According to r2SCAN meta-GGA, Y2Ti2Ga2B in C2/m, monoclinic has a cell volume per atom of 20.1 Å³/atom.
At the r2SCAN meta-GGA level, TaCo2Al5 in P2/m, monoclinic shows a cell volume per atom of 14.0 Å³/atom.
According to r²SCAN+rVV10, Ta5Co in Cmmm has a cell volume per atom of 16.5 Å³/atom.
At the HSE06 hybrid DFT level, Ba5SrO6 in C2/m, monoclinic shows a cell volume per atom of 20.5 Å³/atom.
At the DFT (PBEsol) level, Ni2CuAl4 in R-3m shows a cell volume per atom of 13.3 Å³/atom.
According to DFT (PBEsol), Y2Zr2BiSb in Cmcm, orthorhombic has a cell volume per atom of 25.0 Å³/atom.
At the HSE06 hybrid DFT level, In4AlP3As2 in Imm2, orthorhombic shows a cell volume per atom of 25.5 Å³/atom.
At the MACE-MPA-0 (machine-learned potential) level, Rh3NiGa2 in P-3m1, trigonal shows a cell volume per atom of 13.5 Å³/atom.
According to DFT-LDA, SnAt2 in C2/m has a cell volume per atom of 40.8 Å³/atom.
According to r2SCAN meta-GGA, La2RhSe in R-3m, rhombohedral has a cell volume per atom of 27.8 Å³/atom.
At the PET-OMat-S (machine-learned potential) level, Zr2SnGe in Pmc21, orthorhombic shows a cell volume per atom of 21.2 Å³/atom.
At the DFT (PBEsol) level, BaIrPtS2O4 in C2, monoclinic (remark: doubtful) shows a cell volume per atom of 17.3 Å³/atom.
According to DFT (PBEsol), RbNa2ReO4 in I-4, tetragonal has a cell volume per atom of 16.6 Å³/atom.
At the r2SCAN meta-GGA level, V4Fe5Al in P4/mmm, tetragonal (remark: doubtful) shows a cell volume per atom of 12.0 Å³/atom.
According to DFT (PBEsol), Mg15Rh3Cu2Hg in C2/m has a cell volume per atom of 19.1 Å³/atom.
According to HSE06 hybrid DFT, ilmenite-type ZnGeO3 has a cell volume per atom of 9.9 Å³/atom.
According to r2SCAN meta-GGA, Nb2Pt2Ag5Pd3 in Cm, monoclinic has a cell volume per atom of 16.2 Å³/atom.
At the DFT (PBEsol) level, In5GaP6 in Pm, monoclinic shows a cell volume per atom of 24.5 Å³/atom.
At the DFT-LDA level, Cd4SeTe3 in Amm2, orthorhombic shows a cell volume per atom of 31.1 Å³/atom.
At the DFT (PBEsol) level, InAl4BP6 in Cm, monoclinic shows a cell volume per atom of 19.6 Å³/atom.
At the DFT (PBEsol) level, NiPdAuZn in Pmmm shows a cell volume per atom of 13.7 Å³/atom.
According to r2SCAN meta-GGA, NaFeGe2O6 pyroxene (remark: not the ground state) has a cell volume per atom of 11.8 Å³/atom.
At the r2SCAN meta-GGA level, AuIn in P63/mmc shows a cell volume per atom of 22.4 Å³/atom.
According to MACE-MPA-0 (machine-learned potential), In4AlPSb4 in Imm2, orthorhombic has a cell volume per atom of 32.3 Å³/atom.
According to DFT (PBEsol), Ca2LaInSe4 in P2/m has a cell volume per atom of 27.4 Å³/atom.
At the PET-OMat-S (machine-learned potential) level, Rb2MnI6 in Fm-3m shows a cell volume per atom of 42.1 Å³/atom.
According to PET-MAD-S 1.6 (machine-learned potential), CdHg2ZnTe4 in Cm, monoclinic has a cell volume per atom of 33.7 Å³/atom.
According to rVV10, TaMoS4 in Pmma, orthorhombic has a cell volume per atom of 19.3 Å³/atom.
According to DFT (PBEsol), RuRhAlSi in F-43m, cubic has a cell volume per atom of 12.7 Å³/atom.
At the vdW-DF3-opt1 level, HfZr3N in Pm-3m, cubic shows a cell volume per atom of 18.4 Å³/atom.
At the DFT (PBEsol) level, Sc2CuNi5Ge in Cm shows a cell volume per atom of 13.2 Å³/atom.
According to MACE-MPA-0 (machine-learned potential), SrMoF6 in Fm-3m, cubic has a cell volume per atom of 22.1 Å³/atom.